When CFO* on O-precovered Ru(0001), 9.8 O nm⁻² (periodic surface cell of 1.02 square nanometres) is calculated with r2SCAN+rVV10//rev-vdW-DF2 (remark: the same calculation in rev-vdW-DF2 missed its lab check on clean surfaces; an adsorbed state may be short-lived), the ΔE_ads relative to the clean surface (positive = weaker adsorption) is 0.55 eV.